DFT results

HSE06 on r²SCAN geometries gives a Zn atom (bonded to 4 O; 3.95 Å from the defect) at an O vacancy holding one H (charge +1; as H on metal; the missing O was bonded to 2 In and 1 Ga; nearest metals Ga at 1.9 Å, In at 2.4 Å, In at 2.9 Å, Zn at 3.3 Å and Zn at 4.0 Å) in low-density non-crystalline InGaZnO$_4$ (mass density 4.75 g/cm³) (remark: such values missed their lab check; a learned potential made the glass) a quadrupole coupling C_Q of ⁶⁷Zn of 18.4 MHz.